Relaxed structures from a DFT study of HCOOH adsorbed on bare GaN(10-10)

They can include metastable forms and reference structures, such as a clean host or a free molecule. Learned potentials proposed many of the starting structures, and made any amorphous part.

A slab (CGa48H2N48O2), relaxed in r2SCAN+rVV10 with the first 48 atoms held:
101
Lattice="10.8451 0 0 -4.9375 9.0948 0 0 0 26" pbc="T T F"
N 8.517 0.959 5
N 0.464 2.475 5
N 3.256 3.991 5
N 6.048 5.507 5
N -2.005 7.022 5
N 0.787 8.538 5
Ga 1.319 0.9 5.248
Ga 4.111 2.416 5.248
Ga 6.903 3.932 5.249
Ga -1.15 5.448 5.248
Ga 1.642 6.963 5.248
Ga 4.434 8.479 5.248
Ga 6.825 0.746 5.797
Ga -1.228 2.262 5.797
Ga 1.564 3.777 5.797
Ga 4.356 5.293 5.797
Ga -3.697 6.809 5.797
Ga -0.904 8.325 5.797
N 3.105 0.939 5.881
N 5.897 2.455 5.882
N -2.155 3.97 5.882
N 0.637 5.486 5.881
N 3.429 7.002 5.881
N -4.624 8.518 5.881
N 7.118 0.207 7.729
N -0.935 1.723 7.729
N 1.857 3.238 7.729
N 4.649 4.754 7.729
N -3.404 6.27 7.729
N -0.612 7.786 7.729
Ga -0.011 0.02 7.779
Ga 2.781 1.536 7.779
Ga 5.574 3.052 7.779
Ga -2.48 4.567 7.779
Ga 0.313 6.083 7.779
Ga 3.105 7.599 7.779
N 1.699 0.199 8.649
Ga 8.215 1.515 8.622
N 4.491 1.715 8.649
Ga 0.163 3.03 8.622
N 7.283 3.232 8.65
Ga 2.955 4.546 8.622
N -0.769 4.747 8.649
Ga 5.747 6.062 8.622
N 2.023 6.262 8.649
Ga -2.306 7.577 8.622
N 4.815 7.778 8.649
Ga 0.486 9.093 8.622
Ga 1.398 0.752 10.517
N 8.515 0.958 10.47
Ga 4.189 2.268 10.509
N 0.467 2.471 10.486
Ga 6.981 3.788 10.513
N 3.258 3.986 10.48
Ga -1.079 5.307 10.5
N 6.051 5.506 10.485
Ga 1.714 6.832 10.491
N -1.998 7.028 10.481
Ga 4.511 8.343 10.501
N 0.786 8.538 10.471
Ga 9.595 2.289 11.348
Ga 4.348 5.304 11.349
Ga 6.788 0.791 11.354
N 3.086 0.976 11.408
N 5.873 2.496 11.4
Ga 1.56 3.791 11.353
N -2.165 3.998 11.403
N 0.641 5.502 11.39
Ga -3.707 6.843 11.351
N 3.413 7.005 11.396
Ga -0.912 8.379 11.376
N 6.198 8.538 11.41
N 7.143 0.211 13.17
N -0.916 1.697 13.248
Ga 0.236 6.058 13.233
Ga 3.146 7.651 13.238
N -0.612 7.766 13.219
N 1.896 3.22 13.278
Ga 8.374 4.531 13.34
N 4.647 4.718 13.27
N 7.449 6.244 13.251
Ga -4.93 9.085 13.347
Ga 2.862 1.477 13.37
Ga 5.578 2.954 13.363
Ga 8.128 1.655 13.867
Ga 0.092 3.162 13.877
Ga 2.892 4.676 13.918
Ga 5.67 6.196 13.881
Ga -2.377 7.726 13.877
N 1.696 0.202 14.134
N 7.279 3.233 14.128
N -0.759 4.743 14.125
N 1.969 6.324 14.117
N 4.544 1.624 14.164
N 4.794 7.769 14.153
Ga 0.515 9.084 14.173
C 1.714 6.798 15.54
O 1.286 8.093 15.574
H 3.554 7.245 15.937
H 0.981 6.114 15.993
O 2.899 6.605 16.273

A slab (CGa48H2N48O2), relaxed in r2SCAN+rVV10 with the first 48 atoms held:
101
Lattice="10.8451 0 0 -4.9375 9.0948 0 0 0 26" pbc="T T F"
N 8.517 0.959 5
N 0.464 2.475 5
N 3.256 3.991 5
N 6.048 5.507 5
N -2.005 7.022 5
N 0.787 8.538 5
Ga 1.319 0.9 5.248
Ga 4.111 2.416 5.248
Ga 6.903 3.932 5.249
Ga -1.15 5.448 5.248
Ga 1.642 6.963 5.248
Ga 4.434 8.479 5.248
Ga 6.825 0.746 5.797
Ga -1.228 2.262 5.797
Ga 1.564 3.777 5.797
Ga 4.356 5.293 5.797
Ga -3.697 6.809 5.797
Ga -0.904 8.325 5.797
N 3.105 0.939 5.881
N 5.897 2.455 5.882
N -2.155 3.97 5.882
N 0.637 5.486 5.881
N 3.429 7.002 5.881
N -4.624 8.518 5.881
N 7.118 0.207 7.729
N -0.935 1.723 7.729
N 1.857 3.238 7.729
N 4.649 4.754 7.729
N -3.404 6.27 7.729
N -0.612 7.786 7.729
Ga -0.011 0.02 7.779
Ga 2.781 1.536 7.779
Ga 5.574 3.052 7.779
Ga -2.48 4.567 7.779
Ga 0.313 6.083 7.779
Ga 3.105 7.599 7.779
N 1.699 0.199 8.649
Ga 8.215 1.515 8.622
N 4.491 1.715 8.649
Ga 0.163 3.03 8.622
N 7.283 3.232 8.65
Ga 2.955 4.546 8.622
N -0.769 4.747 8.649
Ga 5.747 6.062 8.622
N 2.023 6.262 8.649
Ga -2.306 7.577 8.622
N 4.815 7.778 8.649
Ga 0.486 9.093 8.622
Ga 1.397 0.752 10.509
N 8.52 0.955 10.486
Ga 4.189 2.271 10.512
N 0.465 2.471 10.48
Ga 6.974 3.792 10.501
N 3.259 3.99 10.485
Ga -1.078 5.316 10.491
N 6.056 5.512 10.481
Ga 1.719 6.827 10.501
N -2.006 7.022 10.471
Ga 4.514 8.331 10.517
N 0.785 8.537 10.47
Ga 6.803 0.773 11.348
Ga 1.556 3.788 11.349
N 3.081 0.98 11.4
Ga -1.232 2.275 11.353
N 5.888 2.483 11.403
N -2.151 3.986 11.391
Ga 4.346 5.328 11.351
N 0.621 5.49 11.396
Ga -3.704 6.863 11.376
N 3.406 7.022 11.41
Ga -0.942 8.37 11.354
N -4.644 8.555 11.408
N 7.137 0.181 13.247
Ga 8.29 4.542 13.234
Ga 0.354 6.135 13.237
N 7.441 6.251 13.219
N -0.586 7.79 13.171
N -0.896 1.704 13.278
Ga 5.582 3.015 13.34
N 1.855 3.202 13.27
N 4.657 4.728 13.251
Ga 3.123 7.569 13.347
Ga 2.786 1.438 13.363
Ga -4.867 9.056 13.37
Ga 5.336 0.139 13.866
Ga 8.146 1.646 13.876
Ga 0.1 3.16 13.917
Ga 2.878 4.68 13.881
Ga 5.677 6.211 13.877
N 4.487 1.717 14.128
N 7.294 3.227 14.125
N -0.823 4.808 14.118
N 4.811 7.781 14.134
N 1.752 0.108 14.164
N 2.002 6.254 14.153
Ga -2.277 7.569 14.174
C -1.075 5.284 15.542
O -1.506 6.577 15.575
H 0.765 5.737 15.936
H -1.804 4.598 15.997
O 0.112 5.094 16.271

A slab (CGa48H2N48O2), relaxed in r2SCAN+rVV10 with the first 48 atoms held:
101
Lattice="10.8451 0 0 -4.9375 9.0948 0 0 0 26" pbc="T T F"
N 8.517 0.959 5
N 0.464 2.475 5
N 3.256 3.991 5
N 6.048 5.507 5
N -2.005 7.022 5
N 0.787 8.538 5
Ga 1.319 0.9 5.248
Ga 4.111 2.416 5.248
Ga 6.903 3.932 5.249
Ga -1.15 5.448 5.248
Ga 1.642 6.963 5.248
Ga 4.434 8.479 5.248
Ga 6.825 0.746 5.797
Ga -1.228 2.262 5.797
Ga 1.564 3.777 5.797
Ga 4.356 5.293 5.797
Ga -3.697 6.809 5.797
Ga -0.904 8.325 5.797
N 3.105 0.939 5.881
N 5.897 2.455 5.882
N -2.155 3.97 5.882
N 0.637 5.486 5.881
N 3.429 7.002 5.881
N -4.624 8.518 5.881
N 7.118 0.207 7.729
N -0.935 1.723 7.729
N 1.857 3.238 7.729
N 4.649 4.754 7.729
N -3.404 6.27 7.729
N -0.612 7.786 7.729
Ga -0.011 0.02 7.779
Ga 2.781 1.536 7.779
Ga 5.574 3.052 7.779
Ga -2.48 4.567 7.779
Ga 0.313 6.083 7.779
Ga 3.105 7.599 7.779
N 1.699 0.199 8.649
Ga 8.215 1.515 8.622
N 4.491 1.715 8.649
Ga 0.163 3.03 8.622
N 7.283 3.232 8.65
Ga 2.955 4.546 8.622
N -0.769 4.747 8.649
Ga 5.747 6.062 8.622
N 2.023 6.262 8.649
Ga -2.306 7.577 8.622
N 4.815 7.778 8.649
Ga 0.486 9.093 8.622
Ga 1.392 0.757 10.506
N 8.528 0.962 10.478
Ga 4.18 2.29 10.491
N 0.479 2.482 10.49
Ga 6.981 3.799 10.504
N 3.255 3.993 10.471
Ga -1.078 5.301 10.512
N 6.048 5.503 10.471
Ga 1.722 6.813 10.505
N -2.022 7.014 10.49
Ga 4.522 8.334 10.508
N 0.783 8.532 10.479
Ga 6.817 0.77 11.322
Ga -0.931 8.342 11.332
N 3.107 0.969 11.41
Ga -1.235 2.303 11.351
N 5.876 2.463 11.395
Ga 1.568 3.825 11.38
N 8.667 3.996 11.413
Ga 4.337 5.332 11.365
N 0.619 5.511 11.396
Ga 7.107 6.821 11.391
N 3.413 7.035 11.377
N -4.629 8.544 11.403
N 7.141 0.183 13.22
N -0.906 1.7 13.242
Ga 5.623 3.097 13.247
N 4.655 4.743 13.177
N -0.615 7.748 13.239
Ga 2.725 1.506 13.274
N 1.896 3.24 13.281
Ga 0.357 6.032 13.327
N 7.416 6.235 13.288
Ga 3.145 7.541 13.309
Ga 5.9 9.061 13.338
Ga 8.374 4.548 13.359
Ga 5.399 0.043 13.837
Ga 8.156 1.654 13.856
Ga 0.099 3.18 13.882
Ga -2.411 7.701 13.88
N 1.704 0.202 14.141
N 4.511 1.688 14.105
N 7.274 3.209 14.133
N -0.769 4.749 14.132
Ga 2.946 4.683 14.08
Ga 5.638 6.145 14.09
N 2.022 6.282 14.124
N 4.803 7.79 14.126
H 4.371 1.944 15.082
O 3.664 4.154 15.852
O 5.577 5.386 15.911
C 4.712 4.618 16.394
H 4.886 4.295 17.429
